Simulation summary

ZrO2:La,Cl (Pbcn, La cation fraction 6.25%, Cl anion fraction 3.12%), cell and ions relaxed to zero stress, single Zr30La2O62Cl2 SQS cell by r²SCAN+rVV10 => ECN(La) 7.2, mean La bond length 2.438 Å, ECN(Zr) 5.9, mean Zr bond length 2.118 Å, ECN(O) 3.0, mean O bond length 2.125 Å
thermal ALD of TiSi2 on Si/Ti-terminated C54-TiSi2(131) (axes a < b < c) from Ti(CH3)2Cp2, then Si3H8, doses: 10 Pa for 2 s then 100 Pa for 10 s, with 5 s purges by a mean-field microkinetic model on RPBE//rev-vdW-DF2 (worse than guessing on published processes) (remark: this model missed its lab check; the model has no sink for the precursor's carbon, so any that stays limits growth; saturation is unsure, as dense layers rebuild the surface; no growth of TiSi2, with solid SiC favoured; that may be false, as this functional puts deposition too far uphill) => net growth per cycle of silicon at a deposition temperature of 400 °C 0.00 atoms/nm², net growth per cycle of titanium at a deposition temperature of 400 °C 0.00 atoms/nm²
diamond cubic Si, Ga_{Si}-Te_{Si} associate, charge 0, spin 1/2, about C3v symmetry, nucleus: Si with 3 Si at 2.33 to 2.34 Å and 1 Te at 2.62 Å, with the most spin, mean of 3 alike by hybrid DFT (HSE06) (remark: the cell is far too small for this state; sensitive to the k-mesh; the isotropic part lacks core polarization) => isotropic ²⁹Si hyperfine parameter A_iso -9.34 MHz, axial component b of the ²⁹Si hyperfine tensor (A∥ = a + 2b) -7.88 MHz
pre-reactive complex in the gas-phase reaction of InF3 with CH3C(O)OH forming In(CH3C(O)O)F2 and HF, singlet spin state by ωB97X-D3(BJ) => S − S(separated reactants) at 298 K and 1 bar -162.2 J/(mol K), q_Hirshfeld (first reactant fragment) -0.17 e
dissociation of adsorbed Ru(CO)5 to adsorbed Ru(CO)4 and CO on the Ru(0001) surface with NH preadsorbed at a coverage of 7.5 nm⁻², supercell area of 1.59 nm² by rev-vdW-DF2 (remark: this method missed its lab check on clean surfaces' barriers; the layer has a lower arrangement that the search missed) => transition-state destabilization relative to the clean surface, both energies referenced to the gas (positive = less stable) 0.20 eV
amorphous indium-gallium oxide (1:2 In:Ga), Ga atom (bonded to 5 O; to 4 O without the defect; 3.68 Å from the defect) at interstitial H (charge -1; as H on metal; nearest metals Ga at 1.8 Å, In at 2.1 Å, In at 2.4 Å, In at 3.3 Å and Ga at 3.5 Å) by DFT (r2SCAN) (remark: not checked against measurements; a learned potential made the glass; usually not the lowest form at this charge; includes a lasting rearrangement of the glass; without the cell's charged background, about 0.2 eV higher per unit of positive charge; with the core hole its sign may differ) => ΔE_B(Ga 1s, initial state) with respect to the pristine-film Ga average -0.20 eV, change in the atom's initial-state Ga 1s binding energy on introducing the defect -0.36 eV
monoclinic ZrO2 (P21/c), N_{O}-Nb_{Zr} associate, net charge -1, electron spin 1/2, host O site with 4 bonds to Zr averaging 2.21 Å, symmetry close to C1 by PBEsol on HSE06 geometries => total net spin on nitrogen atoms 0.01 electrons, total net spin on niobium atoms 0.63 electrons, total net spin on oxygen atoms 0.20 electrons, total net spin on zirconium atoms 0.15 electrons
Ti (P63/mmc), free-standing 0.93 nm thick (0001) film, 4 atomic layers by RPBE on rescaled r²SCAN geometries (remark: the relaxation wasn't fully converged; functionals differ widely on its moments) => density of states at the Fermi level 1.70 states/(eV atom)